Simulation summary

crystal; system; method; perpendicular relaxation of the outermost germanium atoms away from the slab's central plane [Å]
tetragonal Mn₃Ge; (112) slab, Mn₃Ge-terminated, with Mn₃Ge beneath; r2SCAN; 0.21